Simulation summary

Q: What does PBEsol at r2SCAN's lattice give for the Si_{C} defect in 4H-CSi (4H host, defect with charge 0 and trigonal C3v symmetry)?
A: The mean Si–Si distance (defect Si to 4 neighbours) is 2.153 Å.